DFT results

We ran DFT (LDA) on W2VSnSe8 (#156) (using the W2VSnS8 cell parameters) and found that its density of states within about 0.4 eV of the Fermi energy is 0.469 states/eV per atom.

We ran rev-vdW-DF2 on COSe (R3m) (on the lattice of COS) and found that its isotropic shear modulus μ (Hill approximation) is 7.17 GPa, its Young's modulus (Voigt–Reuss–Hill average) is 18.27 GPa, its elastic stiffness coefficient c11 is 19.48 GPa, its elastic stiffness coefficient c12 is 7.92 GPa and its elastic stiffness coefficient c13 is 3.13 GPa.

We ran DFT (r2SCAN) on YAlO3 (Pnma) (+3% biaxial strain in the (100) plane) and found that its orientationally averaged effective hole mass (harmonic average) is 1.019 mₑ, its strain energy E_s is 21.74 meV atom⁻¹ and its mean in-plane stress (negative in compression) is 11.31 GPa.

When Ga4BPAs4 (#44) ((100) biaxial strain, ε = +2%) is calculated with vdW-DF3-opt2, the average volume per atom is 21 Å^3/atom.

When C6H3Cl3 (C2/c) (at 3 GPa) is calculated with rVV10, the average volume per atom is 12 Å^3/atom.

When KRb3Li4Te4 (P-1) is calculated with GW (G0W0@r2SCAN), the calculated VBM–CBM gap is 3.8 eV.

When manganese(II) molybdate (#125) is calculated with vdW-DF2 (remark: not the ground state), the net magnetic moment μ is 0.8 μ_B/atom.

When Y6WS12 (#148) is calculated with DFT-PBEsol, the average volume per atom is 22 Å^3/atom.

When C6H5FN2 (#2) (at 4.5 gigapascals) is calculated with r2SCANh, the calculated VBM–CBM gap is 4.1 eV.

When MgHgSeTe (#25) is calculated with HSEsol, the calculated VBM–CBM gap is 1.2 eV.

We ran DFT (r2SCAN) on MnFeIn (#62) and found that its lowest zone-center optical phonon frequency (negative if imaginary) is 58.89 1/cm.

When GeSiC (#46) (at 9 gigapascals) is calculated with MS-PBEl, the density of states within about 0.2 eV of the Fermi energy is 0.336 states/eV per atom.

When Fe9Al8In4 (#1) ((100) biaxial strain, ε = +1.5%) is calculated with hybrid DFT (HSE06), the density of states within about 0.4 eV of the Fermi energy is 0.226 states/eV per atom, the spin polarisation near the Fermi level is -15.51 % and the maximum local spin moment is 2.810 μ_B.

We ran PET-OMat-S (machine-learned potential) on V4W5 (#139) (remark: without LO-TO splitting) and found that its highest phonon wavenumber at q = 0 (without LO–TO splitting) is 301 1/cm.

We ran hybrid DFT (HSE06) on Cd4HgSe2Te3 (#160) and found that its calculated minimum direct band gap is 0.736 eV.

We ran PET-MAD-S 1.6 (machine-learned potential) on Al3P2As (#12) (atomic ordering with C2/m symmetry) and found that its formation energy is -0.3 eV per atom.

When C12H8N2O4 (#2) is calculated with MS0, the electron band mass is 0.99 mₑ.

When RbLiZrF6 (P312) is calculated with DFT (r2SCAN), the formation energy is -3.7 eV per atom.

When Ta2W5 (#166) is calculated with r2SCAN+D3(BJ)-ATM+SOC, the density of states within about 0.2 eV of the Fermi energy is 0.344 states/eV per atom.

We ran DFT-PBEsol on ScTiHfN (#164) and found that its elastic stiffness coefficient c33 is 228.8 GPa, its elastic stiffness coefficient c44 is 38.19 GPa, its Voigt-Reuss-Hill Poisson ratio ν_VRH is 0.294, its longitudinal sound velocity v_l (polycrystalline) is 5.226 km/s, its v_t (polycrystal) is 2.820 km/s and its θ_D from elastic constants is 375.1 K.

When Hf3Ga5 (#47) is calculated with DFT (LDA), the density of states within about 0.2 eV of the Fermi energy is 0.472 states/eV per atom.

When Mg3La2LuN3O3 (#12) is calculated with HISS, the calculated VBM–CBM gap is 2.5 eV.

We ran DFT-PBEsol on CuAl2-type In2Cu and found that its formation energy is 0.0 eV per atom.

When Ga4Al3NSb6 (#160) is calculated with DFT-PBEsol, the formation energy is 0.0 eV per atom.

We ran rSCAN on LiICl2 (#194) (at 0.5 gigapascals) and found that its average volume per atom is 26 Å^3/atom.

When PtNb2Te6 (C2/m) is calculated with MS-B86bl (remark: doubtful: it includes the strain energy of another functional's geometry), the formation energy is -0.4 eV per atom.

We ran optB88-vdW on TaW2N3 (#155) and found that its density of states within about 0.2 eV of the Fermi energy is 0.475 states/eV per atom.

We ran DFT-PBEsol on KTlIn2Cl4 (#10) (remark: without LO-TO splitting) and found that its highest phonon wavenumber at q = 0 (without LO–TO splitting) is 152 1/cm.

When BaCuTiH6 (#216) (uniaxially strained by -1% along [111]) is calculated with DFT-PBEsol, the average volume per atom is 12 Å^3/atom.

When TiW2Al2 (P4/mbm) is calculated with SevenNet-l3i5 (machine-learned potential) (remark: doubtful: it relaxed to a cell whose proportions differ from the given one's by over 8%; without LO-TO splitting), the highest phonon wavenumber at q = 0 (without LO–TO splitting) is 482 1/cm.

When CuAgC8N6 (#8) is calculated with HSE06+D3(BJ), the calculated VBM–CBM gap is 4.2 eV.

We ran HLE17 on HgZn5S5Se (#156) and found that its calculated minimum direct band gap is 1.915 eV.